- In5GaAs6 (space group P3m1), neutral In vacancy (site 4 of 5), 36-atom cell, from the pure elements: vdW-DF2 (remark: doubtful: it includes the strain energy of another functional's geometry) formation energy 1.29 eV
- BaBrCaSb (space group #166), neutral interstitial Sb (Sb_i), 32-atom supercell, referenced to the pure elements: DFT-r2SCAN formation energy 1.17 eV
- GaAlBi2 intermetallic (space group #160), neutral Bi monovacancy (V_Bi) (next to 3 Al and 1 Ga), 28-atom supercell, referenced to the pure elements: DFT-r2SCAN formation energy 2.81 eV
- GaAl5As2Sb4 (space group P3m1), neutral As vacancy (site 2 of 2), 48-atom cell, from the pure elements: DFT-PBEsol formation energy 3.59 eV
- cadmium zinc selenide CdZn6Se7 (space group #160), neutral Zn monovacancy (V_Zn) (site 5 of 6), 42-atom supercell, referenced to the pure elements: DFT-r2SCAN formation energy 3.79 eV
- WPd12Sn3 (space group P4/mmm), neutral Pd vacancy (site 3 of 5), 32-atom cell, from the pure elements: DFT-HSE06 (remark: doubtful: it includes the strain energy of another functional's geometry) formation energy 1.57 eV
- Mo3S6Se2Ti (space group #25), neutral Mo monovacancy (V_Mo) (next to 6 S), 24-atom supercell, referenced to the pure elements: HSE06+D3(BJ) (remark: doubtful: it includes the strain energy of another functional's geometry) formation energy 4.78 eV
- AlAsIn2Sb2 (space group #119), neutral interstitial In (In_i), 30-atom supercell, referenced to the pure elements: DFT-PBEsol formation energy 1.75 eV
- Nb3Ru intermetallic (space group #123), neutral Ru monovacancy (V_Ru), Ru-rich environment, 32 atoms per supercell: PET-MAD-S 1.6 (machine-learned potential) formation energy 3.09 eV
- scandium titanium arsenide Sc5TiAs6 (space group #12), neutral interstitial As (As_i), 36-atom supercell, referenced to the pure elements: DFT (LDA) (remark: doubtful: it includes the strain energy of another functional's geometry) formation energy 3.02 eV
- ScPtAl intermetallic (space group #62), neutral interstitial Al (Al_i), 24-atom supercell, referenced to the pure elements: DFT-HSE06 (remark: doubtful: it includes the strain energy of another functional's geometry) formation energy 1.96 eV
- Cd2HgSeTe2 (space group P3m1), neutral Hg-on-Cd antisite (next to 3 Se and 1 Te), 36-atom cell, from the pure elements: DFT-PBEsol formation energy 0.65 eV
- Ga2Al2P3Sb (space group C2), neutral P-on-Al antisite, 32-atom cell, from the pure elements: DFT-HSE06 (remark: doubtful: it includes the strain energy of another functional's geometry) formation energy 3.11 eV
- LaPtSi2 (space group Cmcm), neutral La vacancy, 32-atom cell, from the pure elements: DFT-r2SCAN formation energy 5.02 eV
- Ge2Si5Sn (space group #25), neutral Ge monovacancy (V_Ge) (site 2 of 2), 32-atom supercell, referenced to the pure elements: AM05 (remark: doubtful: it includes the strain energy of another functional's geometry) formation energy 2.69 eV
- indium gallium antimonide In6GaSb7 (space group #1), neutral In monovacancy (V_In) (site 2 of 6), 28-atom supercell, referenced to the pure elements: PET-MAD-S 1.6 (machine-learned potential) formation energy 2.70 eV